First-principles data

- amorphous InGaZnO4 of low density (4.75 g/cm³), O atom (neighbours Zn at 1.98 Å (which has 4 O), Zn at 1.99 Å (4 O), Zn at 2.02 Å (4 O), In at 2.07 Å (5 O)), defect-free, quenched sample 5: HSE06 ΔSCF on r2SCAN geometries (remark: not checked against measurements; a learned potential made the glass) O 1s XPS binding energy shift vs. the mean over O atoms in the defect-free film 0.20 eV
- bare α-Al2O3(0001), C atom (bonded to 3 H and Si; one of 3 alike) of intact adsorbed SiMe3(NMe2), coverage 0.73 per nm²: PBEsol ΔSCF on r2SCAN+rVV10 geometries (remark: its lab check passed, but had no case like this) E$_{B}$(C 1s) (adsorbate-free surface E$_{vac}$ = 0, calibrated to one experimental line) 289.45 eV
- amorphous indium gallium zinc oxide with an atomic ratio of In:Ga:Zn = 3:1:2, In atom (with a share of the trapped electrons; neighbours O at 2.16, 2.17 and 2.18 Å; nearest metal Zn at 3.11 Å; 2.23 Å from the defect) at an O vacancy holding one H (charge -1; as H on metal; the missing O was bonded to 2 In and 1 Ga; nearest metals Ga at 1.8 Å, In at 2.2 Å, In at 2.4 Å, Ga at 3.4 Å and Zn at 3.5 Å): HSE06 on r2SCAN geometries (remark: such values missed their lab check, which had only other elements; a learned potential made the glass; it may ionize in a larger cell; metals trap two of the electrons, and in HSE06 such forms are almost never as stable as charge +1) indium-115 quadrupolar coupling C_Q -227 MHz, electric field gradient asymmetry parameter 0.46
- fluorinated m-HfO$_{2}$($\bar{1}$11), F areal density 18.3 × 10¹⁴ cm⁻², ligand transfer F* + BCl3 → Cl* + BFCl2, which hands Cl to a top Hf atom (originally bonded to 5 F and 3 O; already with 2 Cl in place of as many F; already 2.8 Å from its original site), 1.31 nm² supercell: transition-state theory on HSE06-D3(BJ)//r2SCAN+rVV10 (remark: r2SCAN+rVV10 missed its lab check on barriers; a higher saddle may lie on the way; other bonds change too; the products lie above the transition state; the saddle covers only a later part of the step; the starting surface has a lower form; the surface is metastable, as it has a lower form) log10 of the pseudo-first-order rate constant in s⁻¹ per free site, from the gas at 1 Torr and 350 °C 4.3, log10 of the rate constant (s⁻¹) from the adsorbed state at 150 °C 10.7, log10 of the rate constant (s⁻¹) from the adsorbed state at 250 °C 11.2, log10 of the rate constant (s⁻¹) from the adsorbed state at 350 °C 11.5
- monoclinic zirconia, Os replacing Zr, total magnetic moment 3 μB for q = +1 and 2 μB for q = 0: HSE (remark: from an extrapolated curve; such barriers missed their lab check, and real ones can be far lower) electron capture barrier E$_{b}$ (classical, CCD, initial charge state q = +1) 0.99 eV
- Σ7 (321)[-111] symmetric tilt grain boundary in fcc Al, loaded normal to the GB at 0 K, lateral dimensions fixed, 52-site bicrystal, minimum width 4.9 Å, GB spacing 14 Å, 450 eV cutoff, strain relative to the clean bicrystal length, tension positive: RPBE normal stress at 15.75% elongation 8.1 GPa, normal stress at 16.5% elongation 7.2 GPa, normal stress at 18% elongation 7.5 GPa, normal stress at 21% elongation 6.4 GPa, normal stress at 24% elongation 6.5 GPa
- rhodium, substitutional Re dopant: GGA-PBEsol (remark: this method missed its lab check) trace of the relaxation volume tensor 0.9 Å³, biaxial strain coefficient of the formation energy, (111) plane, tensile strain positive -24 meV/%, strain derivative of the defect formation energy under uniaxial tension along [100] -6 meV/%
- breakdown of CH$_{3}$NCH already adsorbed on Al/Rh-terminated RhAl(110) into CH$_{3}$N* and CH*: r2SCAN+rVV10//rev-vdW-DF2 (remark: not checked against measurements) ΔE$_{rxn}$ (species adsorbed separately) 0.46 eV